YbTe (Fm-3m): calculated and measured properties

Lattice thermal conductivity at 300 K: calculated: Boltzmann equation in the hybrid HSE06, by the Boltzmann equation in HSE06 6.97 W/(m K); Boltzmann equation in the hybrid HSE06 7 W/(m K) | measured: 2.01 W/(m K) (thermal conductivity, 300 K, lattice part, approximate)